Simulation summary

Task: estimate the PBEsol result for orthorhombic Al₃Au₅PdZr₃ in Imm2.
Answer: near-Fermi-level density of states (DOS, window half-width ≈ 0.4 eV) 0.331 states/eV per atom